formula	space group	case	theory	remark	calculated widest DOS gap near the Fermi level EF [eV]	calculated gap between the highest occupied and lowest unoccupied levels [eV]
trigonal HfZnN2	P3m1	substitutional germanium on the nitrogen site (6-fold site), 1 in 18	DD-RSH-CAM	doubtful	1.095	1.095
CdAg2P2S6	-	freestanding sheet	HISS	-	3.713	3.713